DFT results

Calculations on AlPt [Pnma] with r²SCAN (remark: doubtful: it relaxed to a cell whose proportions differ from the given one's by over 8%) yield a V/N of 16 Å3/atom. Calculations on ZnCu2Pd2 [I4/mmm] with optB88-vdW yield a formation energy of -0.3 eV per atom. Calculations on W2GeC [P6_3/mmc] with PET-OMat-S (machine-learned potential) yield an elastic stiffness constant C44 of 98.37 GPa, a Poisson's ratio (Voigt–Reuss–Hill average) of 0.347, a vL (polycrystal) of 4.924 km s⁻¹, a vt (polycrystal) of 2.382 km s⁻¹ and a ΘD (elastic) of 334.3 K. With r²SCAN, we obtain for AlCd2AgTe4 [I-42m] ((001) in-plane biaxial strain of +1.5%) a V/N of 33 Å3/atom.